First-principles data

Rb₅NaS₂Te in P4/mmm | DFT (PBEsol) | bulk modulus: 13 GPa
KNaO6At2 in R3 | r2SCAN meta-GGA | lattice constant a: 5.993 Å | lattice constant c: 15.54 Å | density: 5.958 g/cm³ | mean distance to the nearest neighbour: 2.089 Å
Mo₄WRu₃ in P4/mmm | DFT (PBEsol) | lowest optical phonon at the zone centre (negative if imaginary): -37.04 cm⁻¹
In₄BiSb₂Se in I4̄2m | DFT-LDA | volume: 34.2 Å³ per atom
As₂S₂Te in R3m | PBE0 | theoretical smallest direct gap: 1.819 eV
Zn2TiGeO6 in R3 | r2SCAN meta-GGA | volume: 9.8 Å³ per atom
B1 InSe, [001] axis strained uniaxially by +1% | r2SCAN-L | density of states within about 0.2 eV of the Fermi level: 0.510 states/eV per atom | mean Fermi velocity: 7.924 10⁵ m/s | energy relative to the unstrained cell: 0.156 meV/atom | uniaxial stress, positive in tension: 0.220 GPa
La₃Cd₂Sn₂ in Immm | HSE06 hybrid DFT | formation energy: -0.69 eV per atom
CdZn₃S₃Se in R3m | PET-OMat-S+D3(BJ) (machine-learned potential) | volume: 21.6 Å³ per atom
Zr₂Co₂NiPd in C2/m | r2SCAN meta-GGA | volume: 14.4 Å³ per atom
YLaPdCu in F4̄3m | SevenNet-0 (machine-learned potential) | lowest optical phonon at the zone centre (negative if imaginary): 32.99 cm⁻¹
Ca4Zn in I4/m | DFT (PBEsol) | volume: 33.5 Å³ per atom